First-principles data

According to PBEsol, v<sub>Mg</sub><sup>×</sup> (site 2 of 3) in Y<sub>2</sub>LaMg<sub>9</sub> (C2/m) (calculated in a cell of 36 atoms) has an average DOS within approximately ±0.4 eV of the Fermi level of 0.937 states/eV per atom.
According to PBEsol, O<sub>i</sub><sup>×</sup> in Ti<sub>2</sub>CSb (R-3m) (calculated in a cell of 28 atoms) has an average DOS within approximately ±0.4 eV of the Fermi level of 0.691 states/eV per atom.
At the SevenNet-0 (machine-learned potential) level, Pd<sub>Al</sub> in A15 AlNb<sub>3</sub> (1-in-16 replacement) shows a substitution energy of 0.11 eV.
At the OFR2 level, Li<sub>Mg</sub> in W<sub>2</sub>MgO<sub>6</sub> (Pmn2<sub>1</sub>) (1-in-4 replacement) (remark: doubtful: it includes the strain energy of another functional's geometry) shows a substitution energy of -0.21 eV.
According to LDA, Sb substituting for S in Ba2SH2 (P-3m1) (1 in 6) (remark: doubtful: the moment doesn't fit the electron count, so bands are partly filled on this k-mesh) has a calculated largest eigenvalue gap in the neighborhood of the Fermi level of 0.976 eV and a calculated energy separation between the highest filled and lowest empty states of 0.000 eV.
At the HISS level, the (110) surface of Ti<sub>4</sub>NO (I4<sub>1</sub>md) (t<sub>film</sub> = 12.3 Å) (remark: doubtful: it includes the strain energy of another functional's geometry) shows an E<sub>surf</sub> of 2.86 J/m^2.
At the PET-OMat-S (machine-learned potential) level, the (001) surface of Fe4PdNi7 (P-1) (18.4 Å film) shows an E<sub>surf</sub> of 2.16 J/m^2.
According to r2SCAN+rVV10, v<sub>Y</sub><sup>×</sup> (20-fold site) in NiFe<sub>8</sub>Y<sub>3</sub> (R-3m) (calculated in a cell of 36 atoms) has an average DOS within approximately ±0.4 eV of the Fermi level of 0.682 states/eV per atom, a spin polarisation in the vicinity of the Fermi level of -50.34 %, a net spin magnetisation per cell of 58.33 Bohr magnetons and a largest local spin magnetic moment μ<sub>spin</sub> of 2.926 Bohr magnetons.